Simulation summary

| Compound | Symmetry | System | Functional | Remark | Result |
|---|---|---|---|---|---|
| In₂Al₃As₃P₂ | No. 160 | - | DFT-PBEsol | without LO-TO splitting | highest zone-center phonon frequency 441 cm⁻¹ |
| Ru₂GaAl | No. 123 | - | PBEsol+DMFT | - | largest lasting moment of a d shell in the paramagnet 0.149 μB; largest instantaneous moment of a d shell 1.438 μB; mass enhancement of the quasiparticles 1.221 |
| Sr₂RuGa | No. 160 | pressure: 4.5 GPa | DFT (r2SCAN) | - | density of states within about 0.2 eV of the Fermi level 0.816 states/eV per atom; mean Fermi velocity 3.332 10⁵ m/s |
| LiGaSTe | No. 9 | - | DFT (LDA) | doubtful: it includes the strain energy of another functional's geometry | formation energy -0.82 eV per atom |
| ZnGaSnBi2Sb | Imm2 | - | PET-OMat-S (machine-learned potential) | - | volume 34.3 Å³ per atom |
| BaHfSb₂O₈ | No. 12 | - | DFT (r2SCAN) | without LO-TO splitting | highest zone-center phonon frequency 861 cm⁻¹ |
| Mg4GeSiO8 | P3m1 | - | DFT (r2SCAN) | - | volume 10.7 Å³ per atom |
| cuprous chromite | No. 63 | - | PBEsol+U | - | net magnetic moment 0.00 μB per atom |
| Zr3In | Pmmm | - | WC | doubtful | mean Fermi velocity 2.683 10⁵ m/s |
| YZrAu₂Ge₂ | No. 156 | - | DFT-PBEsol | - | density 10.37 g/cm³; mean distance to the nearest neighbour 2.691 Å; lattice constant a 4.396 Å; lattice constant c 6.882 Å; mean distance from the Zr site to its 14 nearest neighbours 3.083 Å |
| cubic perovskite CaSnO3 | Pm-3m | - | HISS | - | theoretical smallest direct gap 6.047 eV |
| VPd₂Zn | No. 123 | using the VNi₂Zn cell parameters | DFT-PBEsol | - | density of states within about 0.2 eV of the Fermi level 0.441 states/eV per atom; mean Fermi velocity 5.095 10⁵ m/s |